wurtzite AlN / GGA-PBEsol / effective mass of electrons: 0.30 mₑ
wurtzite GaP / r²SCAN (remark: doubtful) / effective mass of electrons: 0.19 mₑ [observed: GaP (F-43m): electron mass = 0.25 m_e (n-type, cyclotron mass, B along [100], pulsed-field cyclotron resonance)]
MgAlGaSe4 (P222), 1 + 1 superlattice / r²SCAN / effective mass of electrons: 0.23 mₑ
cubic LaAlO3 (Pm-3m) / GGA-PBEsol / effective mass of electrons: 0.52 mₑ
BaHOCl (P63mc) / PBEsol+D3(BJ) / effective mass of electrons: 0.42 mₑ
CsAlAsH (P3m1, no. 156) / HLE16 / effective mass of electrons: 0.20 mₑ
Rb2ZrI6 (Fm-3m, no. 225) / r²SCAN (remark: doubtful) / effective mass of electrons: 1.17 mₑ
Ba2HFI2 (P21/m, no. 11), superlattice, 2/2 stacking / r²SCAN / effective mass of electrons: 0.62 mₑ
ordered Ba0.5Sr0.5TiO3 (Pmm2, no. 25), superlattice, 2/2 stacking / DFT-LDA / effective mass of electrons: 0.60 mₑ
ordered Rb0.5K0.5CuC2 (Pmmm, no. 47), superlattice, 2/2 stacking / r²SCAN / effective mass of electrons: 0.41 mₑ
NaLiPbGeBr6 (R3, no. 146) / rSCAN / effective mass of electrons: 0.85 mₑ
AlGaTe3 (Imm2, no. 44), superlattice, 1/1 stacking / LDA (VWN) / effective mass of electrons: 0.33 mₑ